Computed values

Q: What does hybrid DFT (HSE06) give for a K atom occupying a Zn lattice site in wurtzite zinc oxide (charge 0, spin 1/2, about Cs symmetry, nucleus: Zn with 4 O at 1.96 to 1.99 Å, 3.34 Å from the atom with the most spin, mean of 2 alike) (remark: the isotropic part lacks core polarization)?
A: The zinc-67 hyperfine interaction along the principal axis of weakest coupling is -0.90 MHz, the ⁶⁷Zn HFC tensor eigenvalue of intermediate magnitude is -1.14 MHz and the ⁶⁷Zn HFC tensor eigenvalue of greatest magnitude is -1.18 MHz.

Q: What does r2SCAN molecular dynamics give for one impact of a neutral 50 eV Ar atom on bare Ge(100), with buckled dimers (p(2×2)) (incident along the normal, on a line that passes 0.78 Å from Ge 3.0 Å below the top and 1.28 Å from Ge 4.4 Å below the top, slab at 0 K) (remark: one trajectory, not a mean)?
A: The maximum depth d<sub>max</sub> of Ar below the topmost host atom (negative above it) is 4.37 angstrom, the nearest approach of the impinging particle to any germanium atom is 1.44 angstrom and the maximum recoil energy of any Ge target atom is 16.20 eV.

Task: estimate the ωB97M-V/SMD//B3LYP-D4 result for In–N bond cleavage in In(OH)<sub>2</sub>(H<sub>2</sub>O)-NHIn(OH)<sub>2</sub>(H<sub>2</sub>O) (a cluster model of InN) by HCl in aqueous solution (3 extra explicit H2O, [preassociated etchant] = 1 M, via initial coordination of the entering group to the metal) (remark: this method missed its lab check; the metal has fewer neighbors than in many solids, so may react far more easily than its film; the metal may hold too few waters; ωB97M-V's barriers on metals are below measured ones; forms with a further bridge, which can be much lower, were left out).
Answer: Gibbs free energy barrier at 25 °C (largest rise from the reactants or any preceding minimum) 60.6 kJ/mol and log₁₀(k<sub>TST</sub>/s⁻¹) per bond (25 °C, [preassociated etchant] = 1 M) 2.2

Q: What does rev-vdW-DF2 give for the reaction CH3NCH2* → CH3NCH* + H* on Pt(111) (remark: not checked against measurements)?
A: The ΔE<sub>rxn</sub> (species adsorbed separately) is -0.29 eV.

Task: estimate the r2SCAN+rVV10 result for the TiN/o-ZrO<sub>2</sub>/TiN stack in short circuit ((001)-oriented Pca2_1 film, Ti-terminated (111) electrodes) (8 cation planes thick, rock-salt TiN strained to fit the film, abrupt single-domain model, polarization counted from cubic fluorite, with 1/2 H added for each outermost cation at its top interface, at the bottom electrode) (remark: this method missed its lab check; a band edge is near the Fermi level in r2SCAN+rVV10, so carriers may spill into the film; includes any change in the interface's bonding).
Answer: effective screening length λ 0.059 angstrom

Task: estimate the HSE06 on r2SCAN geometries result for an O atom (neighbours Ga at 1.91 Å (which has 4 O), Zn at 1.92 Å (3 O), Zn at 2.07 Å (4 O), Zn at 2.39 Å (5 O); 2.42 Å from the defect) at an O vacancy holding one H (charge +1; as H on metal; the missing O was bonded to 1 Ga and 3 Zn; nearest metals Ga at 1.7 Å, Zn at 2.0 Å, Zn at 2.1 Å, Zn at 2.6 Å and Zn at 3.4 Å) in amorphous 1:3:6 indium-gallium-zinc oxide (remark: such values missed their lab check; a learned potential made the glass).
Answer: ¹⁷O quadrupole coupling constant (C_Q) 4.53 MHz and quadrupolar asymmetry parameter η<sub>Q</sub> 0.65

Task: estimate the DFT (r2SCAN) result for the Si<sub>Al</sub>–Hf<sub>Al</sub> center in wurtzite AlN (defect charge of 0).
Answer: mean Bader charge on the 2 N atoms in the lower-valued of 2 groups at 3.4 Å from the defect centre -2.40 e, Bader charge on a single N atom at 3.4 Å from the defect centre, the higher of 2 distinct values there -2.27 e, average Bader charge of 3 Al atoms 3.4 Å from the defect center 2.40 e, net atomic charge from Bader analysis for one Al atom 3.5 Å from the center of the defect 2.40 e, net atomic charge from Bader analysis for one Al atom 4.1 Å from the center of the defect 2.40 e and net atomic charge from Bader analysis for one N atom 4.2 Å from the center of the defect -2.40 e

Q: What does r2SCAN molecular dynamics give for the recoil ejection of InF from the surface of a-InGaZnO<sub>4</sub> with each replaced O exchanged for 2 F, 7.7 per nm², starting from the bare surface (kick along the outward normal to the group InF as a whole with ligands that it shared with its neighbours, which has 2 In-O, 3 In-F and 1 F-Zn bonds to the surface and whose In lies 1.78 Å below the highest atom, 1.16 nm² cell at 0 K, one trajectory after a recoil of 9.486 eV, the departing fragment being the kicked atoms with any ligands that hung on them, less any that have broken away) (remark: may be off, as the trajectory didn't conserve energy well; a learned potential made the glass)?
A: The greatest force pulling the departing fragment back is 4.19 eV/Å and the rise of the departing fragment at the peak restoring force is 0.55 angstrom.

Q: What does DFT (PBEsol) give for Nb_6/GaAs(110) (clean surface) (lowest-energy structure found, unreacted with the surface) (remark: the same calculation in r2SCAN+rVV10 missed its lab check; an atom lies within the surface; a larger cell may hold a lower, longer shape; rests on an intact structure that is metastable against reacting with the surface)?
A: The binding energy per atom relative to isolated adatoms (positive = bound) is 1.26 eV, the detachment energy of one atom to an isolated adatom is 1.21 eV, the energy per atom relative to the bulk metal is 1.27 eV, the dissociation energy into adsorbed 4-atom and 2-atom clusters is 2.09 eV and the dissociation energy into adsorbed 3-atom and 3-atom clusters is -0.37 eV.

Task: estimate the DFT (r2SCAN) result for an In atom (bonded to 5 O; 3.97 Å from the defect) at an O vacancy (charge +2; the missing O was bonded to 3 In and 1 Ga; nearest metals In at 2.4 Å, Ga at 2.5 Å, In at 2.5 Å, In at 2.6 Å and Ga at 3.3 Å) in amorphous In-Ga oxide (In:Ga = 2:1) (remark: not checked against measurements; a learned potential made the glass; includes a lasting rearrangement of the glass; without the cell's charged background, about 0.2 eV higher per unit of positive charge; with the core hole its sign may differ).
Answer: In 1s binding energy shift without final-state effects, relative to the In average in the defect-free film 0.21 eV and initial-state ΔBE(In 1s) vs. the same atom without the defect -0.07 eV

Task: estimate the DFT (PBEsol) result for rock salt Al0.75Sc0.25N with As on 8.33% of the anion sites (stress-free, one quasi-random Al36Sc12N44As4 cell) (remark: the same calculation in HSE06 missed its lab check).
Answer: calculated energy gap (counting any defect levels) 0.8 eV

Task: estimate the hybrid DFT (HSE06) result for N on O's site next to a vacancy of Ga in beta-Ga2O3 (space group C2/m) (on the Ga site with 4 O neighbours at a mean 1.84 Å and the O site with 3 Ga neighbours at a mean 1.91 Å, net spin 1 μB at charge +3 and 0 μB at charge +2, in a metastable form at charge +2) (remark: one charge is never the lowest (negative U); the same atoms are lower as another defect; it has rearranged away from the named sites; such energies were too low in their lab check).
Answer: vertical emission energy for radiative electron capture at charge state +3 0.40 eV

Q: What does DFT (r2SCAN) give for the 15 O atoms (those within 4 Å of the defect) at an O vacancy holding two H (charge 0; as two H on metals; the missing O was bonded to 4 Zn; nearest metals Zn at 2.0 Å, Zn at 2.1 Å, Zn at 2.4 Å, Zn at 2.8 Å and Zn at 2.9 Å) in amorphous oxide of Ga and Zn in the atomic ratio 1:5 (remark: not checked against measurements; a learned potential made the glass; includes a lasting rearrangement of the glass)?
A: The initial-state ⟨E<sub>B</sub>(defect) − E<sub>B</sub>(no defect)⟩ for the O 1s level of the same atoms is -0.05 eV.

Q: What does HSE06 ΔSCF on r2SCAN+rVV10 geometries give for a C atom (bonded to 3 H and C) of intact adsorbed EtSH on unfunctionalized (0001) face of hexagonal La<sub>2</sub>O<sub>3</sub> (surface concentration Γ = 0.83 nm⁻²) (remark: its lab check passed, but had no case like this; at best metastable, as a reacted form is lower; a little less sure, as it converged slowly)?
A: The binding energy E<sub>b</sub> of the carbon 1s level with respect to the vacuum level of the surface without adsorbates (calibrated to one measured line) is 290.11 eV.

Task: estimate the r2SCAN+rVV10 result for O_i near the a-HfO<sub>2</sub>/1L-WSe<sub>2</sub> interface (6.8 Å into the amorphous HfO2 from interface 2, bonded to 2 Hf + 1 O at charge 0, bonded to 3 Hf at charge -2, Fermi level at the VBM of monolayer WSe2, against O2 molecules) (remark: one site in one model; not checked against measurements).
Answer: E<sub>form</sub>(q = 0) 0.60 eV

Task: estimate the RPBE on r2SCAN geometries result for La migration by the vacancy mechanism in Zr (space group P63/mmc) (on Zr's site, paired with a vacancy of Zr) (remark: the same calculation in r2SCAN missed its lab check on differences between solutes).
Answer: diffusion activation energy at the equilibrium vacancy concentration 2.46 eV and extrinsic diffusion activation energy (fixed vacancy concentration) 0.41 eV